CaO [P63/mmc] by HSE06 → formation energy -2.8 eV/atom [experimental value: CaO (cubic, Fm-3m): formation enthalpy = -635.5 kJ/mol (293 K)]
alpha-dicobalt silicide by r2SCAN → formation energy -0.3 eV/atom [experimental value: formation enthalpy = -27.6 kcal/mol (Co2Si type, orthorhombic)]
GeS2Sc3 [Immm] by r2SCAN → formation energy -1.8 eV/atom
BaCs2O8W2 [C2/c] by r2SCAN → formation energy -2.6 eV/atom
N2Y3 [R-3m] by r2SCAN+D4 → formation energy -1.6 eV/atom
ScPt2Zn [I4/mmm] by r2SCAN → formation energy -1.1 eV/atom
As4In4Rb [P-3m1] by r2SCAN → formation energy -0.4 eV/atom
PrNiZnAl3 [P-6m2] by r2SCAN → formation energy -0.5 eV/atom
GeH3Tb2 [Cmcm] by r2SCAN → formation energy -0.8 eV/atom
Nb5Pb2Te2Tl [P4/mmm] by r2SCAN+rVV10 → formation energy -0.2 eV/atom
Re3Se8TlW3 [R3] by HSE06 → formation energy -0.4 eV/atom
Ta7Ir6B8 [P6/m] by r2SCAN → formation energy -0.7 eV/atom
N2Zr3 [Pnma] by r2SCAN → formation energy -1.6 eV/atom
Be2MgSe3 [Cc] by r2SCAN → formation energy -1.1 eV/atom
BBe2CuSe4 [I-42m] by r2SCAN+rVV10 → formation energy -0.6 eV/atom
NaBi2 [P6/mmm] by r2SCAN+rVV10 → formation energy -0.2 eV/atom
CCa4OPb2Y2 [P4/mmm] by revTPSS → formation energy -1.1 eV/atom
AlIn4LiS5Se3 [R3m] by r2SCAN+rVV10 → formation energy -0.9 eV/atom
As2BaHg2 [I41/amd] by r2SCAN → formation energy -0.6 eV/atom
Cs2GaP [P-62m] by r2SCAN → formation energy -0.3 eV/atom
Cd2InNaS4 [I-42m] by r2SCAN → formation energy -0.9 eV/atom
AsRhSe [Pbca] by r2SCAN+rVV10 → formation energy -0.7 eV/atom
thulia (Tm2O3) [R-3c] by r2SCAN → formation energy -4.0 eV/atom [experimental value: Tm2O3 (C-type cubic (bixbyite), Ia-3): formation enthalpy = -1890 kJ/mol, or -3.91 eV/atom (298 K)]
KCaGaNF [P4/nmm] by r2SCAN → formation energy -1.6 eV/atom
LaMoN3 [R3c] by r2SCAN → formation energy -1.1 eV/atom
Al4GeO8 [P-4m2] by r2SCAN → formation energy -2.9 eV/atom
Ta2Fe4ZnSn [P4/mmm] by r2SCAN+rVV10 → formation energy 0.0 eV/atom
Ag3S4Sb [Pnma], no spin by r2SCAN+rVV10 → formation energy -0.1 eV/atom
Mo3N6Sc2Zn [P3m1] by r2SCAN+rVV10 → formation energy -1.0 eV/atom
Ni7BeGe4 [Pm] by r2SCAN → formation energy -0.2 eV/atom
Mg2GeO4 [Fd-3m] by r2SCAN → formation energy -2.6 eV/atom
Al6Ga6MgTb4 [Im-3m] by r2SCAN → formation energy -0.5 eV/atom